First-principles data

* P6/mmm LaGa2(10-12)/Im-3m W(100) interface, coincidence cell 4: r2SCAN+rVV10 work of separation 4.15 J/m², shortest distance across 2.59 Å, contact potential -0.719 eV
* P-3m1 Pr2O2Se(0001)/R-3c Al2O3(0001) interface: r2SCAN+rVV10 work of separation 1.78 J/m², shortest distance across 1.80 Å, interface dipole -0.773 eV